DFT results

r²SCAN+rVV10 gives MnMg4Se5 (I-4, no. 82) a shear modulus of 16 GPa and a Young's modulus of 45 GPa.